Computed values

Calculations on Be/Ti co-substituted wurtzite GaN with cation-site fractions of 4.17% Be and 4.17% Ti (stress-free, Ga44Be2Ti2N48 SQS supercell, one configuration, monodomain) with HSE06 hybrid DFT (remark: not checked against measurements) yield a piezoelectric tensor element e33 of 0.74 C/m2, a piezoelectric tensor element e31 of -0.35 C/m2, a piezoelectric tensor element e15 of -0.24 C/m2 and a piezoelectric modulus e31,f of a laterally clamped film of -0.55 C/m2.
With r2SCAN meta-GGA, we obtain for wurtzite AlN with La on 16.7% of the cation sites ((0001) film at -3% biaxial strain, one quasi-random Al40La8N48 cell, single domain) (remark: not checked against measurements) a piezoelectric tensor element e33 of 0.69 C/m2, a piezoelectric tensor element e31 of -0.74 C/m2, a piezoelectric tensor element e15 of -0.75 C/m2 and a piezoelectric modulus e31,f of a laterally clamped film of -0.96 C/m2.
Calculations on Mg/Si co-substituted wurtzite AlN with cation-site fractions of 16.7% Mg and 16.7% Si ((0001) film, equibiaxial strain +2%, one SQS realization (Al32Mg8Si8N48), single polarization domain) with DFT (PBEsol) (remark: not checked against measurements) yield a piezoelectric tensor element e33 of 1.95 C/m2, a piezoelectric tensor element e31 of -0.50 C/m2, a piezoelectric tensor element e15 of -0.20 C/m2 and a piezoelectric modulus e31,f of a laterally clamped film of -1.25 C/m2.
Calculations on polar orthorhombic (Pca21) HfO2 with Y on 6.25% of the cation sites and Nb on 6.25% of the cation sites ((001) film at -2% biaxial strain, one quasi-random Hf28Y2Nb2O64 cell, single domain, axis 1 the long one and 3 along the polarization as counted from fluorite) with DFT (PBEsol) (remark: not checked against measurements) yield a piezoelectric tensor element e33 of -0.75 C/m2, a piezoelectric tensor element e31 of -0.92 C/m2, a piezoelectric tensor element e32 of -1.45 C/m2, a piezoelectric tensor element e15 of -0.02 C/m2 and a piezoelectric tensor element e24 of 0.88 C/m2.
Calculations on Ce-substituted Pca2₁ ZrO2, 6.25% of cation sites ((111) layer strained biaxially by 0%, random alloy modelled by a single Zr30Ce2O64 SQS, no domain walls, long axis as 1 and polarization direction as 3, fluorite taken as the nonpolar reference) with DFT (PBEsol) (remark: not checked against measurements) yield a piezoelectric tensor element e33 of -1.61 C/m2, a piezoelectric tensor element e31 of -1.49 C/m2, a piezoelectric tensor element e32 of -1.77 C/m2, a piezoelectric tensor element e15 of -0.21 C/m2 and a piezoelectric tensor element e24 of 0.78 C/m2.
Calculations on manganese-doped ZrO2 in the polar Pca2_1 phase, Mn on 3.12% of cation sites with compensating V_O on 1.56% of O sites (σ = 0, Zr31MnO63 SQS (one configuration), monodomain, direction 1 = longest axis, direction 3 = +P defined from the fluorite structure) with DFT (PBEsol) (remark: not checked against measurements) yield a piezoelectric tensor element e33 of -1.41 C/m2, a piezoelectric tensor element e31 of -1.44 C/m2, a piezoelectric tensor element e32 of -1.75 C/m2, a piezoelectric tensor element e15 of -0.23 C/m2 and a piezoelectric tensor element e24 of 0.74 C/m2.
Calculations on wurtzite GaN with La on 33.3% of the cation sites (stress-free, one quasi-random Ga32La16N48 cell, single domain) with r2SCAN meta-GGA (remark: not checked against measurements) yield a piezoelectric tensor element e33 of 0.95 C/m2, a piezoelectric tensor element e31 of -0.95 C/m2, a piezoelectric tensor element e15 of -0.68 C/m2 and a piezoelectric modulus e31,f of a laterally clamped film of -1.40 C/m2.
Calculations on polar orthorhombic ZrO2 (S.G. 29, Pca21), 1.56% O site vacancies, uncompensated (monodomain (111) film under +2% biaxial epitaxial strain, Zr32O63 cell, long axis along 1, polarization (relative to fluorite) along 3) with DFT-LDA (remark: not checked against measurements) yield a piezoelectric tensor element e33 of -1.80 C/m2, a piezoelectric tensor element e31 of -1.61 C/m2, a piezoelectric tensor element e32 of -1.80 C/m2, a piezoelectric tensor element e15 of -0.26 C/m2 and a piezoelectric tensor element e24 of 0.81 C/m2.
Calculations on the wurtzite polymorph of GaN ((0001) thin film under +3% epitaxial strain, equal biaxial, single domain) with DFT (PBEsol) (remark: not checked against measurements) yield a piezoelectric tensor element e33 of 1.10 C/m2, a piezoelectric tensor element e31 of -0.14 C/m2, a piezoelectric tensor element e15 of -0.14 C/m2 and a piezoelectric modulus e31,f of a laterally clamped film of -0.41 C/m2.
With DFT (PBEsol), we obtain for B-doped wurtzite AlN with B on 4.17% of cation sites (stress-free, Al46B2N48 SQS supercell, one configuration, monodomain) (remark: not checked against measurements) a piezoelectric tensor element e33 of 1.56 C/m2, a piezoelectric tensor element e31 of -0.62 C/m2, a piezoelectric tensor element e15 of -0.31 C/m2 and a piezoelectric modulus e31,f of a laterally clamped film of -1.09 C/m2.
Calculations on polar orthorhombic (Pca21) HfO2 with Ta on 3.12% of the cation sites and N on 1.56% of the anion sites (stress-free, one quasi-random Hf31TaO63N cell, single domain, axis 1 the long one and 3 along the polarization as counted from fluorite) with DFT (PBEsol) (remark: not checked against measurements) yield a piezoelectric tensor element e33 of -1.29 C/m2, a piezoelectric tensor element e31 of -1.64 C/m2, a piezoelectric tensor element e32 of -1.44 C/m2, a piezoelectric tensor element e15 of -0.26 C/m2 and a piezoelectric tensor element e24 of 0.71 C/m2.
Calculations on wurtzite AlN doped with In (25% of all cation sites), with the dopants restricted to alternating c-planes (variable-cell relaxation to zero stress, Al36In12N48 supercell, single-domain state) with HSE06 hybrid DFT (remark: not checked against measurements) yield a piezoelectric tensor element e33 of 1.19 C/m2, a piezoelectric tensor element e31 of -0.55 C/m2, a piezoelectric tensor element e15 of -0.38 C/m2 and a piezoelectric modulus e31,f of a laterally clamped film of -0.89 C/m2.